DFT results

## bismuth titanate [No. 41], (113) surface
r2SCAN meta-GGA results
surface formation energy: 0.93 J m-2

## Mg4Pt3H4 [No. 139], (112) surface
r2SCAN meta-GGA results
surface formation energy: 0.97 J m-2

## Ag2CdSiTe3S [No. 8], (001) surface
r2SCAN+rVV10 results
remark: may be polar
surface formation energy: 0.73 J m-2

## Ag4AsPSe6 [Cm], (13-1) surface
r2SCAN meta-GGA results
surface formation energy: 0.21 J m-2

## Ba3Sc2IrO9 [P-3m1], (02-21) surface
r2SCAN meta-GGA results
surface formation energy: 1.32 J m-2

## Ta2VMn3 [P-3m1], (10-10) surface, no spin
r2SCAN meta-GGA results
surface formation energy: 3.55 J m-2

## CuNb3O8 [No. 14], (10-1) surface
r2SCAN meta-GGA results
surface formation energy: 0.87 J m-2

## Mg2InSbN4 [No. 121], (112) surface
r2SCAN meta-GGA results
remark: may be polar
surface formation energy: 2.09 J m-2